DFT results

ZrSi2 (space group Cmcm), Si vacancy by PBEsol + transition-state theory with r²SCAN vibrations (remark: the same calculation in r2SCAN missed its lab check on diffusion in compounds) -> log10 of the defect's own diffusion coefficient in cm²/s at 300 °C (along a) -11.8